Calculated properties

Within rev-vdW-DF2, [CH3][N]1[SiH2]2[N]([CH3])[C]12[CH3] adsorbed on Ni/Si-terminated NiSi(010) (axes b < a < c) (remark: a bond is so stretched that an adsorbate may be little more than its pieces; some starts fell apart, so it may be short-lived) is found to have a length of the longest Si-H bond within the adsorbed species of 1.76 Å and a d(C–C) in the adsorbate of 1.52 Å.